Calculated properties

crystal; symmetry; theory; remark; energy of formation [eV/atom]
ordered Cd0.25Zn0.75S0.25Se0.75; #156; hybrid DFT (HSE06); doubtful: it includes the strain energy of another functional's geometry; -0.82
Cu2ZnTiS2Se2; Fmm2; r2SCAN+rVV10; -; -0.82
K2SrSnS4; #121; r2SCAN+D3(BJ); -; -1.50
CdZn6Se7; #160; DFT (r2SCAN); -; -0.82
BaMgNF; #129; PET-MAD-S 1.6+D3(BJ) (machine-learned potential); -; -2.10
SrAl2HfO6; #146; MACE-MPA-0 (machine-learned potential); -; -3.23
InGa4AlN6; #156; DFT (r2SCAN); -; -0.67
Ti4Ru3Al; #123; PET-OMAD-S (machine-learned potential); -; -0.62